Computed values

[PBE+D3(BJ)] trigonal sulphur (S) in P3221, -3% strain applied along the [1-100] axis: wavenumber of the lowest-lying optical phonon at the Brillouin zone centre (negative if imaginary) = 137.9 cm-1
[MACE-MPA-0+D3(BJ) (machine-learned potential)] BiInGa2O6 in R3: wavenumber of the lowest-lying optical phonon at the Brillouin zone centre (negative if imaginary) = 115.2 cm-1